DFT results

transition-state theory on rev-vdW-DF2//r2SCAN+rVV10 run on bare (110) face of tungsten, reaction HfCp(NMe2)3 → C11H22HfN3* + H* (by C-H scission; HfCp(NMe2)3 = (cyclopentadienyl)tris(dimethylamido)hafnium) at a full inhibitor layer of butyl(dimethylamino)dimethylsilane (bound by SiMe2(nBu)(NMe2) → SiC8H20N* + ½ H2; 2.0 per nm²), surface cell area 1.48 nm², p = 10 Pa (remark: not checked against measurements; a product has no bond to the surface, and might desorb; assumes that the H is carried off; with estimated vibrations) finished: log₁₀ of the net reaction rate per surface site (s⁻¹) at 150 °C, side reactions ignored = -16.0, log₁₀ of the net reaction rate per surface site (s⁻¹) at 250 °C, side reactions ignored = -14.3, log₁₀ of the net reaction rate per surface site (s⁻¹) at 350 °C, side reactions ignored = -13.1
HSE06 (partly with r2SCAN force constants) + T-matrix and Boltzmann transport run on zinc blende Ge₀.₅Si₀.₅, Hf_Si center, ordered approximant, 1×10²⁶ neutral defects/m³ (remark: the same calculation in r2SCAN missed its lab check; from a small supercell, whose images affect the defect strongly; the real, disordered material conducts heat much less well) finished: average phonon-defect scattering rate at 0.5 THz due to the mass difference only = 0.043 ns⁻¹, average phonon-defect scattering rate at 1 THz due to the mass difference only = 0.93 ns⁻¹, average phonon-defect scattering rate at 1.5 THz due to the mass difference only = 9.2 ns⁻¹, average phonon-defect scattering rate at 2 THz due to the mass difference only = 120 ns⁻¹, average phonon-defect scattering rate at 3 THz due to the mass difference only = 56 ns⁻¹, average phonon-defect scattering rate at 4 THz due to the mass difference only = 36 ns⁻¹
r2SCAN+rVV10 run on a-Si₃N₄ with mixed NH₂/NH termination (restructured, 3.4 NH₂ groups/nm² exchanged for Br), 1.16 nm² slab cell (remark: a rebuilt layer, which a real surface needn't reach; from a provisional projection; one patch of a glass that a learned potential made) finished: Br-Si ICOHP (avg.), added Br attached to 1 Si = -6.32 eV, mean ICOBI per Br–Si bond, added Br with 1 Si neighbours = 0.83
r2SCAN-D4/SMD//B3LYP-D4 with 12 explicit outer waters run on reaction [Mn(H₂O)₆]²⁺ + C₆H₅O₇³⁻ ⇌ [Mn(C₆H₅O₇)(H₂O)₄]⁻ + 2 H₂O in aqueous solution, ligand, in any protonation state: citrate (remark: the same calculation in ωB97M-V/SMD missed its lab check; the method's mean absolute error on like measurements is 1.9 log units) finished: log10 of the stability constant at 25 °C = 11.2
LAK + Landauer transport run on antiphase boundary on (1 1 0) with displacement vector 1/2[1 -1 0] in L12 Al3Lu (remark: the same calculation in r2SCAN missed its lab check on pure metals' clean boundaries) finished: area-normalized resistance = 1.43 fΩ m², average probability of electron reflection = 44.7 %, ballistic Landauer conductance per unit area = 0.3134 ×10¹⁵ S/m²
harmonic transition-state theory on rev-vdW-DF2 run on CH₃C(O)₂CHC(CH₃)O* + O* → CH₃C(O)₂CHC(CH₂)O* + OH* on Ru(101̄1) (remark: this method missed its lab check on barriers; the barrier may be too low, as DFT didn't follow the whole path) finished: log10 of the forward rate constant in s⁻¹ at 200 °C, per site at unit coverages = 0.7, log10 of the forward rate constant in s⁻¹ at 300 °C, per site at unit coverages = 2.8, log10 of the forward rate constant in s⁻¹ at 400 °C, per site at unit coverages = 4.3, log10 of the reverse rate constant in s⁻¹ at 300 °C, per site at unit coverages = 3.3
r2SCAN+rVV10 run on lone Co atom on free-standing graphene with a single C vacancy, strained by +4% biaxially (remark: not checked against measurements; leaving the opening costs more) finished: through-sheet diffusion barrier from where the atom lands = 1.56 eV
HSE06 hybrid DFT run on 3R-MoS₂ (R3m), Si_S center, at the 3a Wyckoff position, CN = 3 (Mo), d_avg = 2.40 Å, Δμ_i = 0 for all exchanged species, referenced to the pure elements (remark: a lower state may be missing; not checked against measurements) finished: E_form (E_F at midgap) = 2.93 eV, q minimizing the formation energy E_f(q) at E_F = E_g/2 above the VBM = -1 e, defect formation energy of the 0 charge state for E_F at the valence band edge = 3.27 eV, defect formation energy of the -1 charge state for E_F at the valence band edge = 3.60 eV, defect formation energy of the -2 charge state for E_F at the valence band edge = 4.64 eV
LC-ωPBE-D3(BJ)/SMD//B3LYP-D4 with no outer waters run on aqueous conversion of [Cu(C2H5O7P2)(H2O)4]⁻ (distorted square pyramidal, doublet, ligand bound by 1 phosphoryl O, protonated at alcohol O and phosphoryl O) to [Cu(C2H5O7P2)(H2O)3]⁻ (trigonal bipyramidal, doublet, ligand bound by 2 phosphoryl O, protonated at alcohol O and phosphoryl O), balanced by liquid water; ligand, in any protonation state: 1-hydroxyethane-1,1-diphosphonate (remark: not checked against measurements) finished: standard Gibbs free energy change at 25 °C = -16.8 kJ/mol
r2SCAN meta-GGA run on low quartz (SiO₂), B_Si-S_O pair, charge +2, C1 symmetry, atom: the defect's B, with 3 O as neighbours finished: largest eigenvalue of the on-site force-constant matrix (all other atoms held fixed) = 64.1 eV/Å², second-largest eigenvalue of the single-atom Hessian (all other atoms frozen) = 28.0 eV/Å², minimum principal value of the onsite force-constant tensor Φ_ii (all other atoms clamped) = 13.0 eV/Å²
ωB97M-V/SMD//B3LYP-D4 run on the second intermediate in the aqueous cleavage of the Si-Si bond of SiH(SiH3)(OH)-SiH3 (a cluster model of silicon) by F⁻, 3 further explicit waters, etchant at 1 mol/L, associative path; at this point: with the bond broken and a new group on the center finished: net atomic charge of the silicon centre from intrinsic atomic orbitals = 1.26 e, net atomic charge of the leaving Si from IAO population analysis = -0.20 e, Wiberg index of the Si–F bond just formed = 0.58
r2SCAN meta-GGA run on amorphous InGaZnO4, Ga atom (bonded to 4 O; 2.64 Å from the defect) at interstitial H (charge -1; as H on metal; nearest metals Ga at 1.6 Å, Ga at 2.6 Å, In at 2.7 Å, Zn at 2.9 Å and Ga at 3.0 Å) (remark: not checked against measurements; a learned potential made the glass; usually not the lowest form at this charge; without the cell's charged background, about 0.2 eV higher per unit of positive charge; with the core hole its sign may differ) finished: Ga 1s binding energy shift in the initial-state approximation, relative to the Ga mean in the pristine film = 0.08 eV, Ga 1s binding energy shift without final-state effects, relative to the same atom in the absence of the defect = -0.08 eV
r2SCAN+rVV10 run on SiBr₄ on a (2×2)-O overlayer at fcc hollows on Ir(111), θ_O = 1/4 ML, molecularly adsorbed at 0.98 per nm² (remark: at best metastable, as a reacted form is lower in r2SCAN+rVV10) finished: surface distortion energy = 0.93 eV, adsorbate preparation energy = 3.81 eV, interaction energy between the distorted adsorbate and distorted surface = -6.51 eV, nonlocal dispersion contribution to the adsorption energy = -0.94 eV, zero-point vibrational energy difference upon adsorption = 0.01 eV, top harmonic vibrational wavenumber of the adsorbate = 638 cm^-1
r2SCAN meta-GGA run on N_O defect in a-In-Ga-Zn-O with a cation ratio of In:Ga:Zn = 1:1:2, O site with d(O–Zn) = 1.98, 2.13 Å and d(O–In) = 2.11, 2.21 Å in the defect-free cell, ε_F at CBM, μ = ½E(N₂) and ½E(O₂) (remark: a learned potential made the glass; not checked against measurements, and a related check on crystals missed; one site in one model) finished: E_f (q = +1) = 5.24 eV, E_f (q = -1) = 3.87 eV
rev-vdW-DF2 run on AlH(CH₃)Br* → AlHBr* + CH₃* on Al-terminated Al₃Ta(110) (remark: this method missed its lab check; the top lies below the separated reactants or products) finished: intrinsic activation energy of the surface step, from the adsorbed reactant = 0.50 eV, apparent activation energy relative to the gas-phase reactant = -1.55 eV
LAK run on gamma-ZrNiH₃, r2SCAN-relaxed structure, a < c < b finished: product of bulk resistivity and electron mean free path for current along a, with constant mean free path = 11.8 ×10⁻¹⁶ Ω m², ρ₀λ product along b (constant mean free path approximation) = 18.4 ×10⁻¹⁶ Ω m², ρλ along the c axis at constant λ = 14.1 ×10⁻¹⁶ Ω m², ρ_0λ from the directionally averaged conductivity in the constant-mean-free-path approximation = 14.3 ×10⁻¹⁶ Ω m²